MgBaF<sub>4</sub> (Cmcm, orthorhombic), ε_[010] = +3%, uniaxial
functional: r²SCAN
strain energy: 2.210 meV/atom
uniaxial tensile stress (negative in compression): 2.148 GPa

TlSnAgS<sub>3</sub> (Cmcm, orthorhombic), under biaxial strain of +0.8% in the (001) plane
functional: PBEsol
strain energy: 0.221 meV/atom
average of the two in-plane principal stresses (tension taken as positive): 0.339 GPa

Mo<sub>4</sub>NbAl<sub>3</sub> (P4/mmm, tetragonal), under biaxial strain of -1% in the (100) plane
functional: PET-OMat-S (machine-learned potential)
strain energy: 3.958 meV/atom
average of the two in-plane principal stresses (tension taken as positive): -4.016 GPa

ScCr2Ge2 (I4/mmm), -1% biaxial strain in the (001) plane
functional: PET-OMat-S (machine-learned potential)
strain energy: 1.987 meV/atom
average of the two in-plane principal stresses (tension taken as positive): -1.930 GPa

Bi2Te3 (P-3m1), -1% biaxial strain in the (0001) plane
functional: GFN1-xTB (tight binding)
strain energy: 0.952 meV/atom
average of the two in-plane principal stresses (tension taken as positive): -0.528 GPa

Ag2HgSiS3Te (Cm), +2% biaxial strain in the (010) plane, other dimensions held
functional: PET-OMAD-S (machine-learned potential)
strain energy: 6.954 meV/atom
average of the two in-plane principal stresses (tension taken as positive): 2.293 GPa

Ni3AuSn2 (P63/mmc), +1.5% biaxial strain in the (0001) plane
functional: MACE-MPA-0 (machine-learned potential)
strain energy: 5.429 meV/atom
average of the two in-plane principal stresses (tension taken as positive): 3.288 GPa

Te<sub>2</sub>Se (R3m, rhombohedral), under biaxial strain of +1.2% in the (0001) plane
functional: r2SCAN+D3(BJ)
strain energy: 2.048 meV/atom
average of the two in-plane principal stresses (tension taken as positive): 0.890 GPa

triclinic In2AlGaSe4 (P1), +1.6% biaxial strain in (010), no Poisson relaxation
functional: PET-OMAD-S (machine-learned potential)
strain energy: 2.245 meV/atom
average of the two in-plane principal stresses (tension taken as positive): 0.852 GPa

CrLiKO<sub>4</sub> (I-4, tetragonal), under biaxial strain of +2% in the (001) plane
functional: PBEsol
strain energy: 1.133 meV/atom
average of the two in-plane principal stresses (tension taken as positive): 0.622 GPa

Mg<sub>3</sub>Be<sub>2</sub>Se<sub>2</sub>Te<sub>3</sub> (R3m, rhombohedral), under biaxial strain of +2% in the (0001) plane
functional: PET-OMat-S (machine-learned potential)
strain energy: 5.155 meV/atom
average of the two in-plane principal stresses (tension taken as positive): 1.495 GPa

BiAuTe (C2/c, monoclinic), under biaxial strain of +2.4% in the (001) plane
functional: r2SCAN+D3(BJ)-ATM
strain energy: 7.960 meV/atom
average of the two in-plane principal stresses (tension taken as positive): 1.718 GPa

Sc<sub>3</sub>InN<sub>4</sub> (R3m, rhombohedral), under biaxial strain of +1.2% in the (0001) plane
functional: SevenNet-l3i5 (machine-learned potential)
strain energy: 3.230 meV/atom
average of the two in-plane principal stresses (tension taken as positive): 2.824 GPa

Nb<sub>6</sub>Mg<sub>3</sub>O<sub>11</sub> (P-3m1, trigonal), under biaxial strain of -0.75% in the (10-10) plane
functional: r²SCAN
strain energy: 1.688 meV/atom
average of the two in-plane principal stresses (tension taken as positive): -2.795 GPa

B7N3P3As (Imm2), +1.6% uniaxial strain along [001]
functional: r²SCAN
strain energy: 2.974 meV/atom
uniaxial tensile stress (negative in compression): 6.654 GPa

SiO<sub>2</sub> (Cc, monoclinic), shear strain of +4.5% between the [010] and [001] directions
functional: Tersoff (force field)
strain energy: 2.567 meV/atom
τ: 1.155 GPa

AlCu<sub>2</sub>Ti (P6<sub>3</sub>/mmc, hexagonal), under biaxial strain of +0.75% in the (0001) plane
functional: PET-OMat-S (machine-learned potential)
strain energy: 1.404 meV/atom
average of the two in-plane principal stresses (tension taken as positive): 2.096 GPa

Ag<sub>2</sub>BaAs<sub>2</sub> (I4/mmm, tetragonal), ε_[001] = -0.8%, uniaxial
functional: PET-MAD-S 1.6 (machine-learned potential)
strain energy: 0.299 meV/atom
uniaxial tensile stress (negative in compression): -0.486 GPa

Cu<sub>5</sub>AgRu<sub>2</sub> (P3m1, trigonal), ε_[0001] = -1.5%, uniaxial
functional: PET-OMat-S (machine-learned potential)
strain energy: 1.999 meV/atom
uniaxial tensile stress (negative in compression): -3.225 GPa

Al<sub>2</sub>In<sub>3</sub>As<sub>2</sub>Sb<sub>3</sub> (Cm, monoclinic), under biaxial strain of +2% in the (001) plane
functional: PBEsol
strain energy: 6.103 meV/atom
average of the two in-plane principal stresses (tension taken as positive): 1.618 GPa

MnFe2 (Fmmm), +1.6% biaxial strain in the (001) plane, other dimensions held
functional: MEAM (force field)
strain energy: 7.005 meV/atom
average of the two in-plane principal stresses (tension taken as positive): 5.647 GPa

W<sub>5</sub>Ta<sub>2</sub> (C2/m, monoclinic), under biaxial strain of +3% in the (001) plane
functional: CHGNet 0.3.0 (machine-learned potential)
strain energy: 15.60 meV/atom
average of the two in-plane principal stresses (tension taken as positive): 5.102 GPa

C4H5NO4S (P-1), +3% biaxial strain in the (001) plane
functional: rVV10
strain energy: 1.014 meV/atom
average of the two in-plane principal stresses (tension taken as positive): 0.513 GPa

rutile GeO<sub>2</sub> (P4<sub>2</sub>/mnm, tetragonal), ε_[100] = -0.5%, uniaxial
functional: r²SCAN
strain energy: 0.220 meV/atom
uniaxial tensile stress (negative in compression): -1.125 GPa